First-principles data

## SiC (silicon carbide) in P6_3mc, C vacancy at the Si-core 90° basal Shockley partial, 4H polytype, Burgers vector 1/3⟨1-100⟩, line along ⟨11-20⟩, glide plane (0001), core structure: glide set, with the double-period reconstruction, one defect per 12.3 Å of line
dielectric-dependent r²SCAN hybrid on r²SCAN geometries results
remark: the same calculation in r2SCAN missed its lab check in Si
binding energy to the dislocation (positive if they attract, Fermi level at mid-gap, charge 0 at the core and +2 in the bulk): 2.43 eV

## Si in Fd-3m, interstitial Fe at the Lomer edge dislocation, Burgers vector 1/2⟨110⟩, line along ⟨110⟩, glide plane (001), core structure: 5/7 ring, one defect per 15.4 Å of line
HSE06 on r²SCAN geometries results
remark: the same calculation in r2SCAN missed its lab check; the crystal between the cell's cores is strongly sheared
binding energy to the dislocation (positive if they attract, Fermi level 0.23 eV above the valence band): 0.20 eV
binding energy to the dislocation (positive if they attract, Fermi level 0.93 eV above the valence band): 0.16 eV

## Mo (molybdenum) in Im-3m, Mo vacancy at the 1/2⟨111⟩ 71° mixed dislocation, slip vector 1/2⟨111⟩ on (110), line sense along ⟨111⟩, one defect per 8.1 Å of dislocation length
PBEsol results
remark: the same calculation in r2SCAN missed its lab check in other metals
binding energy to the dislocation (positive if they attract): 2.00 eV

## GaAs (gallium arsenide) in F-43m, Mn_Ga substitutional defect at a 30° Shockley partial with Ga core, Burgers vector 1/6⟨112⟩, line along ⟨110⟩, glide plane (111), core structure: glide set, with its core atoms paired along the line, one defect per 16.0 Å of line
r²SCAN results
remark: this method missed its lab check in Si; includes the potential of a charged line, which depends on the cell
binding energy to the dislocation (positive if they attract, charge -1): 0.17 eV
binding energy to the dislocation (positive if they attract, charge +1): 0.91 eV